cubic KNa$_2$Bi (Fm$\bar{3}$m) by HSE06, on the structure from r2SCAN+rVV10, of the electrons alone → index of refraction calculated with HSE06 3.050, birefringence Δn calculated with HSE06 0.000